Within r2SCAN+U, MnBaF4 (081) [Cmc21, orthorhombic] is found to have a γ_surf of 0.52 J/m2. ReTeSe [F-43m, cubic] was studied in r²SCAN (remark: with spin-orbit coupling), where its energy above the convex hull of competing phases equals 57 meV atom⁻¹. Within r²SCAN, the B interstitial (B_i) in Ti5O2 [C2/c, monoclinic] is found to have an interstitial boron binding energy of 0.34 eV, a relaxation volume of one B interstitial of 6.6 Å³ and a total magnetic moment of the cell with one extra B atom relative to the pristine cell of 0.00 Bohr magnetons. Au4Pd4Ta [I4/mmm, tetragonal] was studied in r²SCAN, where its incompressibility equals 177 GPa. Nb3CsO8 [P21/m, monoclinic] was studied in r²SCAN, where its density ρ equals 4.46 g/cm3, its energy above the convex hull of competing phases equals 57 meV atom⁻¹ and its E_coh equals 6.36 eV per atom. MgIn3Ru4O16 [P2] was studied in r²SCAN, where its incompressibility equals 176 GPa. L12 Mn3Sb (111) [Pm-3m, cubic] was studied in RPBE, where its RPBE molecular adsorption energy of NH3 equals -0.17 eV. Within r²SCAN, a dilute Au solute in ZnZr8N4 [I4/m] is found to have a solution energy of Au of -1.39 eV, a dissolution energy of gold at saturation of -0.01 eV and a misfit volume of Au of -1.3 Å³.